Task: estimate the DD-RSH-CAM result for interstitial Na in Bi3SbTe6 (space group R-3m) (an ordered alloy).
Answer: shortest Na–Te separation, defect charge +1 3.01 Å